Relaxed structures from a DFT study of Se on P's site at the P core of the 90° Shockley partial in InP (F-43m)

They can include metastable forms and reference structures, such as a clean host or a free molecule. Learned potentials proposed many of the starting structures, and made any amorphous part.

The defect in the dipole's cell (In288P287Se, charge +1), relaxed in r2SCAN:
576
Lattice="20.4103 -20.5032 0.021 22.9027 20.5032 -0.0398 0 0 16.707" pbc="T T T"
P 11.418 -10.664 0.022
P 21.135 -7.263 0.001
P 28.298 -7.276 0.009
In 8.952 -6.363 0.016
In 23.541 -6.402 0.001
In 30.691 -6.449 0.037
P 30.802 -3.879 0.027
P 37.694 -3.933 0.007
P 8.851 -3.81 0.014
In 3.964 -2.978 0.006
In 18.928 -2.984 -0.004
In 26.093 -2.962 -0.007
In 1.107 0.426 0.002
In 8.183 0.404 0.034
P 36.876 2.936 -0.009
P 22.072 2.991 -0.011
In 17.376 3.899 -0.006
In 24.485 3.87 -0.012
P 17.443 6.443 0.005
P 24.6 6.423 -0.006
P 31.884 6.364 0.039
In 19.833 7.281 -0.004
In 27.019 7.272 0
In 34.308 7.258 -0.007
P 12.653 9.781 -0.007
P 19.843 9.832 0.005
P 27.054 9.83 -0.006
In 15.046 10.618 0.034
In 22.239 10.694 -0.009
In 29.473 10.689 0.008
P 22.184 13.251 -0.014
P 29.441 13.25 -0.015
In 17.397 14.021 0
In 24.589 14.106 -0.021
In 19.642 17.494 -0.031
P 3.53 -0.441 0.065
In 31.869 3.788 0.115
P 15.008 13.171 0.092
In 14.544 0.593 0.195
In 33.198 -3.071 0.304
P 33.936 -0.607 0.909
In 12.054 0.594 1.462
P 36.007 -0.627 1.746
P 12.754 -3.717 1.927
In 12.674 -6.294 2.029
P 30.056 -0.499 2.007
In 25.383 0.449 1.992
In 40.848 0.45 2.039
P 11.425 3.038 2.012
In 6.752 3.892 2.031
In 13.787 3.937 2.047
In 9.062 7.272 2.029
In 23.225 17.511 2.049
P 22.838 20.057 2.045
P 17.622 -17.506 2.088
In 20.035 -16.648 2.094
P 19.91 -14.095 2.092
P 27.079 -14.063 2.066
In 15.032 -13.262 2.098
In 22.317 -13.244 2.09
P 15.036 -10.684 2.093
P 22.282 -10.686 2.087
P 29.447 -10.686 2.078
In 31.857 -9.911 2.091
In 10.217 -9.757 2.115
In 17.463 -9.823 2.094
In 24.68 -9.827 2.089
P 31.848 -7.368 2.097
P 17.517 -7.256 2.098
P 24.717 -7.269 2.086
P 10.232 -7.173 2.102
In 19.942 -6.404 2.091
In 27.112 -6.426 2.091
P 27.229 -3.866 2.073
P 5.221 -3.814 2.106
P 20.1 -3.844 2.095
In 36.52 -3.138 2.109
In 22.521 -2.966 2.078
In 29.619 -3.036 2.104
In 7.645 -2.913 2.14
In 15.28 -2.927 2.057
P 15.906 -0.44 2.116
P 22.948 -0.427 2.055
In 4.781 0.429 2.13
In 18.278 0.426 2.106
P 4.388 2.975 2.07
P 18.507 2.982 2.082
P 25.709 2.993 2.06
In 35.549 3.727 2.08
In 28.159 3.833 2.074
In 20.898 3.855 2.083
P 35.508 6.321 2.068
P 21.006 6.411 2.086
P 28.244 6.397 2.081
P 13.842 6.472 2.083
In 30.677 7.247 2.131
In 16.246 7.259 2.094
In 23.405 7.282 2.085
P 16.247 9.806 2.118
P 23.438 9.84 2.083
P 30.707 9.825 2.096
In 18.638 10.659 2.095
In 25.848 10.701 2.082
P 18.586 13.212 2.098
P 25.812 13.261 2.072
In 20.974 14.085 2.078
In 28.229 14.13 2.077
P 20.836 16.641 2.059
In 34.228 -6.543 2.225
P 7.234 -0.376 2.252
P 33.035 2.89 2.252
P 34.172 -4.004 2.416
In 32.354 0.428 2.656
P 12.319 -0.418 3.854
In 28.828 0.436 4.036
In 37.092 0.433 3.995
In 11.645 -2.883 4.087
P 26.448 -0.44 4.128
P 39.564 -0.438 4.056
P 14.924 2.971 4.119
P 36.85 2.973 4.149
P 7.873 3.104 4.141
In 39.291 3.842 4.13
In 10.265 3.934 4.11
P 10.256 6.478 4.119
P 24.435 16.649 4.143
In 19.642 17.527 4.135
P 21.225 -17.52 4.18
In 23.626 -16.663 4.183
P 16.275 -14.103 4.179
P 23.503 -14.108 4.178
In 25.898 -13.257 4.172
In 18.697 -13.246 4.178
P 11.422 -10.675 4.194
P 18.675 -10.687 4.177
P 25.85 -10.703 4.174
In 28.246 -9.881 4.169
In 13.835 -9.763 4.172
In 21.088 -9.833 4.176
P 21.137 -7.274 4.174
P 28.248 -7.336 4.174
P 13.862 -7.18 4.15
In 30.658 -6.601 4.188
In 16.311 -6.363 4.182
In 23.538 -6.405 4.17
In 9.032 -6.233 4.194
P 30.65 -4.075 4.162
P 37.705 -3.905 4.209
P 16.433 -3.8 4.189
P 23.686 -3.848 4.164
P 9.066 -3.628 4.199
In 3.937 -2.99 4.184
In 18.898 -2.964 4.176
In 26.086 -2.984 4.158
P 3.535 -0.448 4.174
P 19.364 -0.433 4.233
In 1.133 0.433 4.15
In 14.715 0.399 4.193
In 21.791 0.438 4.175
P 22.088 2.988 4.164
P 29.358 2.951 4.181
In 17.311 3.829 4.162
In 24.503 3.859 4.153
P 17.409 6.389 4.181
P 24.618 6.42 4.164
P 31.881 6.358 4.243
In 19.804 7.248 4.173
In 34.312 7.243 4.163
In 12.653 7.282 4.169
In 27.034 7.287 4.165
P 12.642 9.824 4.175
P 19.829 9.805 4.179
P 27.081 9.853 4.164
In 15.051 10.61 4.213
In 22.224 10.677 4.172
In 29.503 10.738 4.175
P 22.174 13.235 4.165
P 29.51 13.317 4.159
In 17.396 14.042 4.191
In 24.577 14.094 4.158
In 31.85 3.783 4.331
P 15.027 13.152 4.267
In 8.358 0.586 4.38
In 32.931 -3.12 4.49
P 32.254 -0.633 5.128
In 10.844 0.587 5.651
P 30.175 -0.631 5.945
P 36.123 -0.5 6.137
In 40.82 0.434 6.147
In 29.578 -3.123 6.219
In 25.356 0.464 6.242
P 11.43 3.037 6.175
In 20.889 3.84 6.248
In 13.821 3.852 6.222
In 28.126 3.864 6.239
P 13.836 6.411 6.238
In 9.064 7.267 6.219
P 25.803 13.244 6.244
In 28.218 14.107 6.241
P 20.831 16.652 6.229
In 23.221 17.523 6.229
P 22.847 20.072 6.193
P 17.598 -17.518 6.261
In 20.018 -16.662 6.267
P 19.899 -14.104 6.269
P 27.079 -14.069 6.273
In 22.308 -13.254 6.267
In 15.074 -13.217 6.268
P 15.053 -10.653 6.256
P 22.274 -10.694 6.267
P 29.448 -10.686 6.258
In 31.851 -9.887 6.286
In 10.219 -9.761 6.281
In 17.479 -9.812 6.263
In 24.671 -9.835 6.257
P 17.529 -7.254 6.256
P 24.702 -7.279 6.261
P 31.847 -7.342 6.299
P 10.233 -7.176 6.278
In 27.099 -6.454 6.257
In 19.951 -6.403 6.26
In 12.673 -6.296 6.263
P 27.19 -3.899 6.259
P 5.2 -3.844 6.263
P 20.105 -3.848 6.254
P 12.743 -3.713 6.269
In 22.523 -2.974 6.253
In 36.51 -3.046 6.278
In 7.613 -2.92 6.264
In 15.248 -2.911 6.299
P 6.99 -0.433 6.314
P 22.955 -0.438 6.261
In 4.621 0.423 6.297
In 18.12 0.432 6.306
P 4.379 2.981 6.257
P 18.485 2.977 6.254
P 25.691 3.005 6.253
In 6.753 3.883 6.256
In 35.642 3.852 6.278
P 21.001 6.401 6.258
P 28.234 6.42 6.261
P 35.558 6.41 6.254
In 16.23 7.242 6.271
In 23.403 7.268 6.25
In 30.664 7.274 6.306
P 16.243 9.794 6.298
P 23.435 9.827 6.256
P 30.703 9.845 6.27
In 18.636 10.646 6.267
In 25.846 10.685 6.252
P 18.593 13.198 6.269
In 20.973 14.093 6.25
In 34.238 -6.533 6.369
P 15.661 -0.375 6.416
P 33.22 2.948 6.43
P 34.193 -3.987 6.486
In 33.85 0.478 6.811
P 10.573 -0.435 8.028
In 37.363 0.408 8.169
In 29.12 0.455 8.171
In 25.89 -13.209 8.345
P 25.868 -10.657 8.348
In 28.272 -9.836 8.342
P 28.297 -7.275 8.345
P 13.895 -7.227 8.328
In 16.335 -6.394 8.349
In 23.541 -6.402 8.35
P 30.798 -3.875 8.338
P 16.485 -3.841 8.345
P 23.688 -3.839 8.348
In 18.928 -2.985 8.349
In 26.084 -2.957 8.329
In 11.27 -2.902 8.259
P 19.365 -0.452 8.344
P 39.744 -0.454 8.28
P 26.643 -0.433 8.259
In 21.765 0.443 8.326
P 36.878 2.938 8.345
P 7.931 2.981 8.322
P 22.073 2.99 8.341
P 29.391 2.987 8.308
P 15.002 3.106 8.334
In 10.291 3.889 8.274
In 17.377 3.898 8.347
In 24.486 3.869 8.337
In 39.294 3.856 8.324
P 10.253 6.439 8.3
P 24.601 6.422 8.346
In 12.656 7.238 8.325
In 19.834 7.281 8.348
In 34.309 7.259 8.346
P 12.652 9.784 8.334
P 27.055 9.83 8.348
In 22.239 10.693 8.344
P 22.184 13.251 8.339
P 29.441 13.25 8.339
In 24.589 14.106 8.333
P 24.453 16.661 8.316
In 19.637 17.494 8.325
P 21.215 -17.522 8.357
In 23.613 -16.661 8.361
P 16.279 -14.09 8.361
P 23.507 -14.101 8.356
In 18.7 -13.237 8.36
P 11.418 -10.663 8.376
P 18.673 -10.676 8.357
In 13.844 -9.795 8.352
In 21.087 -9.825 8.354
P 21.135 -7.263 8.355
In 8.952 -6.363 8.369
In 30.689 -6.446 8.364
P 37.687 -3.931 8.358
P 8.851 -3.809 8.368
In 3.964 -2.978 8.36
P 3.53 -0.441 8.419
In 1.107 0.426 8.356
In 8.183 0.405 8.387
P 17.443 6.443 8.357
P 31.885 6.366 8.392
In 27.019 7.271 8.352
P 19.844 9.832 8.357
In 15.045 10.621 8.386
In 29.474 10.689 8.361
P 15.006 13.174 8.443
In 17.395 14.024 8.352
In 14.544 0.592 8.548
In 31.868 3.791 8.462
In 33.193 -3.067 8.63
P 33.938 -0.608 9.248
In 12.054 0.594 9.816
P 36.004 -0.626 10.098
P 12.754 -3.717 10.281
In 29.54 -2.961 10.3
In 25.38 0.454 10.337
P 17.622 -17.506 10.442
In 20.035 -16.648 10.447
P 19.91 -14.094 10.445
P 27.079 -14.062 10.419
In 22.317 -13.244 10.443
P 15.036 -10.684 10.446
P 22.282 -10.685 10.44
P 29.447 -10.683 10.429
In 31.862 -9.924 10.434
In 17.463 -9.822 10.448
In 24.679 -9.827 10.438
P 31.856 -7.369 10.428
P 24.717 -7.268 10.439
In 19.942 -6.404 10.445
In 27.114 -6.437 10.421
In 12.673 -6.294 10.383
P 27.206 -3.871 10.432
P 20.099 -3.843 10.45
In 22.518 -2.964 10.432
In 15.279 -2.927 10.411
P 30.047 -0.464 10.357
P 22.946 -0.425 10.409
In 40.848 0.45 10.392
P 4.389 2.976 10.423
P 11.425 3.038 10.365
P 18.508 2.982 10.435
P 25.708 2.996 10.414
In 35.552 3.729 10.432
In 28.158 3.834 10.423
In 6.753 3.892 10.384
In 13.787 3.938 10.4
In 20.898 3.855 10.435
P 35.508 6.322 10.422
P 21.007 6.411 10.439
P 28.244 6.397 10.434
P 13.842 6.474 10.434
In 9.063 7.272 10.382
In 16.247 7.257 10.446
In 23.405 7.282 10.437
P 23.438 9.84 10.436
P 30.707 9.825 10.45
In 18.639 10.658 10.448
In 25.848 10.701 10.435
P 18.588 13.212 10.448
P 25.813 13.261 10.425
In 20.975 14.085 10.43
In 28.229 14.13 10.43
P 20.835 16.641 10.413
In 23.224 17.511 10.403
P 22.838 20.056 10.4
In 15.032 -13.262 10.451
In 10.216 -9.757 10.469
P 17.517 -7.256 10.452
P 10.232 -7.173 10.456
P 5.221 -3.814 10.46
In 36.515 -3.136 10.46
In 7.646 -2.913 10.494
P 15.906 -0.44 10.469
In 4.781 0.429 10.484
In 18.278 0.426 10.459
In 30.677 7.247 10.485
P 16.248 9.805 10.468
In 34.24 -6.551 10.584
P 7.235 -0.376 10.605
P 33.034 2.895 10.604
P 34.151 -4.004 10.757
In 32.365 0.433 10.988
P 12.319 -0.418 12.207
In 37.092 0.433 12.35
In 11.644 -2.883 12.441
P 39.563 -0.439 12.409
In 28.814 0.448 12.391
P 21.225 -17.52 12.534
In 23.626 -16.664 12.536
P 16.275 -14.103 12.533
P 23.502 -14.109 12.532
In 25.897 -13.261 12.525
In 18.697 -13.246 12.532
P 11.421 -10.676 12.548
P 18.676 -10.686 12.53
P 25.844 -10.705 12.527
In 28.239 -9.898 12.522
In 13.835 -9.763 12.525
In 21.089 -9.832 12.529
P 21.14 -7.272 12.527
P 28.225 -7.339 12.528
P 13.861 -7.181 12.504
In 30.66 -6.778 12.546
In 16.311 -6.363 12.536
In 23.541 -6.403 12.525
In 9.031 -6.233 12.547
Se 30.631 -4.078 12.505
P 16.432 -3.8 12.542
P 23.686 -3.845 12.52
In 3.938 -2.989 12.538
In 18.896 -2.963 12.53
In 26.077 -2.967 12.517
P 3.535 -0.447 12.527
P 26.439 -0.429 12.482
In 1.133 0.433 12.504
In 14.715 0.399 12.546
In 21.789 0.44 12.529
P 14.924 2.972 12.472
P 22.087 2.989 12.518
P 29.355 2.956 12.536
P 36.849 2.973 12.503
P 7.873 3.105 12.494
In 17.311 3.829 12.515
In 39.292 3.843 12.484
In 10.265 3.934 12.463
In 24.501 3.862 12.506
P 17.41 6.388 12.533
P 24.617 6.422 12.518
P 10.255 6.479 12.472
In 19.804 7.248 12.526
In 34.312 7.243 12.517
In 12.653 7.279 12.522
In 27.034 7.287 12.519
P 12.642 9.824 12.528
P 19.83 9.804 12.531
P 27.081 9.853 12.518
In 22.225 10.677 12.525
In 29.503 10.738 12.529
P 22.175 13.234 12.518
P 29.51 13.317 12.512
In 17.406 14.041 12.544
In 24.578 14.094 12.511
P 24.436 16.649 12.495
In 19.638 17.526 12.488
P 37.698 -3.906 12.561
P 9.066 -3.628 12.552
P 19.363 -0.433 12.587
P 31.88 6.357 12.597
In 15.055 10.599 12.565
P 15.037 13.144 12.62
In 8.358 0.586 12.734
In 31.85 3.783 12.687
In 33.042 -3.046 12.85
P 32.256 -0.618 13.475
In 10.844 0.587 14.005
P 30.18 -0.613 14.295
P 36.121 -0.507 14.49
In 40.82 0.434 14.501
P 11.43 3.037 14.528
P 22.847 20.072 14.546
P 17.599 -17.518 14.615
In 20.019 -16.661 14.62
P 19.899 -14.104 14.623
P 27.079 -14.068 14.627
In 22.309 -13.254 14.622
In 15.073 -13.219 14.622
P 15.052 -10.654 14.609
P 22.274 -10.693 14.621
P 29.448 -10.684 14.614
In 10.219 -9.762 14.635
In 17.479 -9.813 14.617
In 24.671 -9.835 14.615
P 17.53 -7.254 14.609
P 24.705 -7.277 14.616
P 10.232 -7.177 14.632
In 27.104 -6.463 14.635
In 19.952 -6.403 14.614
In 12.672 -6.297 14.617
P 27.189 -3.903 14.605
P 5.201 -3.844 14.616
P 20.105 -3.848 14.607
P 12.742 -3.714 14.622
In 36.517 -3.052 14.639
In 22.522 -2.973 14.61
In 7.613 -2.92 14.618
P 22.952 -0.436 14.615
In 25.35 0.47 14.603
P 4.379 2.981 14.611
P 18.485 2.977 14.608
P 25.688 3.009 14.607
In 20.888 3.841 14.602
In 35.64 3.85 14.632
In 6.754 3.882 14.61
In 13.821 3.852 14.575
In 28.123 3.865 14.597
P 13.836 6.411 14.592
P 21.001 6.401 14.612
P 28.233 6.42 14.616
P 35.556 6.407 14.608
In 16.231 7.239 14.624
In 9.064 7.266 14.574
In 23.403 7.269 14.605
P 23.435 9.828 14.61
P 30.702 9.844 14.624
In 18.638 10.644 14.62
In 25.846 10.685 14.606
P 18.596 13.197 14.623
P 25.803 13.244 14.597
In 20.976 14.093 14.603
In 28.218 14.107 14.594
P 20.831 16.652 14.579
In 23.222 17.523 14.58
In 31.858 -9.906 14.651
P 31.857 -7.351 14.675
In 34.254 -6.545 14.719
In 29.536 -3.052 14.713
In 15.248 -2.911 14.653
P 6.99 -0.433 14.668
In 4.622 0.423 14.65
In 18.119 0.432 14.661
In 30.664 7.273 14.661
P 16.244 9.79 14.653
P 15.66 -0.375 14.77
P 33.217 2.941 14.785
P 34.191 -3.998 14.857
In 33.857 0.477 15.187
P 10.573 -0.435 16.381
In 37.363 0.406 16.525
In 11.27 -2.902 16.613
P 39.745 -0.455 16.633
P 26.64 -0.435 16.61
In 29.112 0.456 16.568
In 10.291 3.889 16.628
P 21.215 -17.523 16.71
In 23.613 -16.661 16.715
P 16.278 -14.09 16.714
P 23.507 -14.101 16.71
In 18.7 -13.237 16.714
In 25.89 -13.209 16.7
P 18.673 -10.676 16.711
P 25.868 -10.657 16.703
In 13.844 -9.796 16.705
In 21.087 -9.825 16.709
In 28.272 -9.837 16.702
P 13.895 -7.228 16.681
In 16.334 -6.394 16.703
P 16.485 -3.841 16.698
P 23.694 -3.839 16.699
P 19.364 -0.451 16.698
In 21.764 0.444 16.683
P 7.931 2.98 16.676
P 29.391 2.987 16.663
P 15.002 3.106 16.688
In 39.293 3.855 16.677
P 10.253 6.438 16.655
In 12.656 7.236 16.681
P 24.453 16.662 16.668
